Calculated properties

chalcopyrite lithium gallium ditelluride was studied in HSE06, where its magnetization M equals 0.00 Bohr magnetons per atom.

Within r²SCAN, the hydrogen interstitial in Ti4GeN2 [No. 63] is found to have a binding energy of a single interstitial H atom of 0.37 eV, an excess volume of the cell with one added H atom over the pristine cell of 1.7 Å³ and a total magnetic moment of the cell with one extra H atom relative to the pristine cell of 0.00 μ_B.

double perovskite LiBa2ReO6 was studied in r²SCAN, where its formation energy from the elements equals -2.59 eV per atom.

Within r²SCAN, Mn2V3O8 [No. 186] is found to have a shear modulus of 52 GPa and a Young's modulus of elasticity of 139 GPa.

Within r²SCAN+rVV10, SrIr4Bi12 [No. 204] is found to have a calculated density of 11.98 g/cm3, an energy above the lowest-energy combination of other phases of 7 meV atom⁻¹, an energy of cohesion of 3.87 eV per atom and a DOS at the Fermi level of 0.31 per eV per atom.

beryllium telluride (BeTe) [No. 216] was studied in r²SCAN, where its calculated density equals 5.01 g/cm3, its energy above the lowest-energy combination of other phases equals -465 meV atom⁻¹ and its energy of cohesion equals 3.50 eV per atom. In experiments on it, the density is 5.09 g/cm³ (zincblende, calculated density) and the cohesive energy is 661 kJ/mol (heats of formation).

a Zn4O3S(102) slab [No. 121] was studied in r²SCAN+rVV10, where its surface energy σ equals 0.97 J/m².

Ti2TaC2 [No. 12] was studied in r²SCAN, where its formation energy from the elements equals -0.80 eV per atom.